formula  space group  case  method  remark  result  experimental value
Sc2K2As2O  I4/mmm, no. 139  -  DFT (PBEsol)  -  density of states within about 0.4 eV of the Fermi level 0.203 states/eV per atom  -
AuMgBa  P31m, no. 157  neutral Mg-on-Ba antisite defect (MgBa), 27-atom supercell, elemental reference states  MACE-MPA-0 (machine-learned potential)  -  formation energy 0.68 eV  -
V6Ge2P  P31m, no. 157  neutral vanadium-site vacancy (v(V)) (14-fold site), 27-atom supercell, elemental reference states  hybrid DFT (HSE06)  doubtful: it includes the strain energy of another functional's geometry  formation energy 1.32 eV  -
WNiCa2O6  P2_1/c, no. 14  -  hybrid DFT (HSE06)  -  calculated band gap 4.06 eV  -
Al6CoSi2  P-62m, no. 189  substitutional Ge on the Si site (GeSi), 25% Ge-doped  vdW-DF-C09  -  density of states within about 0.4 eV of the Fermi level 0.257 states/eV per atom  -
CrWNb2C2  P4mm, no. 99  -  hybrid DFT (HSE06)  -  density of states within about 0.4 eV of the Fermi level 0.416 states/eV per atom  -
Sn3Al3Ir4  P2/m, no. 10  -  HISS  -  density of states within about 0.4 eV of the Fermi level 0.224 states/eV per atom  -
tetragonal barium molybdate  -  substitutional Mg on the Mo site (MgMo), 1/4 substitution  DFT (PBEsol)  doubtful  calculated widest gap near the Fermi level 0.924 eV  undoped BaMoO4 (scheelite, I41/a): optical gap 4.47 eV (powder, ball-milled 30 min at 850 rpm, crystallite size 27 nm, UV-Vis absorption)
In6ScCa  P4/mmm, no. 123  neutral Sc-site vacancy (VSc), 32-atom supercell  DFT (PBEsol)  -  density of states within about 0.4 eV of the Fermi level 0.488 states/eV per atom  -
zinc-blende beryllium selenide  -  substitutional Sn on the Se site (SnSe), 1/27 substitution  DFT (r2SCAN)  doubtful  largest spin moment on one atom 0.350 μB  -
BaCaCoNaN  Imma  -  DFT (r2SCAN)  -  volume 22.2 Å³ per atom  -
ordered Ge0.7Si0.3  Cm, no. 8  -  B3LYP  -  calculated widest gap near the Fermi level 1.471 eV; calculated gap between filled and empty levels 1.471 eV  -
In3Au2Sb  P-4m2, no. 115  -  hybrid DFT (HSE06)  -  formation energy -0.18 eV per atom  -
In3CuLa  Fmm2, no. 42  -  vdW-DF-cx  -  calculated band gap 0.00 eV  -
Pt9TaY2  P4/mmm, no. 123  substitutional Gd on the Y site (GdY), 1/4 substitution  DFT (PBEsol)  -  density of states within about 0.4 eV of the Fermi level 0.368 states/eV per atom; spin polarisation near the Fermi level -0.33 %; net spin moment of the cell 7.004 μB; largest spin moment on one atom 6.909 μB  -
InAlBSb3  Imm2  -  LAK  -  calculated band gap 0.00 eV  -
TaFe2Pt  I-4m2  (100) surface, 5.6 Å film  DFT (PBEsol)  -  work function 4.62 eV  -
calcium titanate-type magnesium aluminate  -  substitutional Ti on the Mg site (TiMg), 1/6 substitution  r2SCAN+rVV10  -  net spin moment of the cell 2 μB; largest spin moment on one atom 1.447 μB  -
CdCaBaSb2 (100)  Cmc2_1, no. 36  slab thickness = 4.7 Å  r2SCAN+D3(BJ)-ATM  -  ionization potential 4.09 eV  -
B2 FeCo  Pm-3m, no. 221  substitutional Pb on the Fe site (PbFe), 1/16 substitution  DFT-LDA  -  density of states within about 0.4 eV of the Fermi level 1.049 states/eV per atom; spin polarisation near the Fermi level -65.30 %; net spin moment of the cell 65.53 μB; largest spin moment on one atom 2.596 μB  -
RhTa  -  thin (001)-oriented layer, ~11 Å slab cut parallel to the {0001} planes of the hexagonal parent structure  hybrid DFT (HSE06)  -  work function 4.46 eV  -
Au5Cu3Sn8  P3m1  Al substituting for Sn (site 6 of 8), 1 in 24  hybrid DFT (HSE06)  -  density of states within about 0.4 eV of the Fermi level 0.292 states/eV per atom  -
Mo3WTa  I4mm, no. 107  substitutional vanadium on the W site, 1/5 substitution  DFT (r2SCAN)  -  substitution energy -0.25 eV  -
Zn5MgTe6  P3m1, no. 156  substitutional Au on the Zn site (AuZn) (site 2 of 5), 1/15 substitution  DFT (PBEsol)  -  substitution energy 1.34 eV  -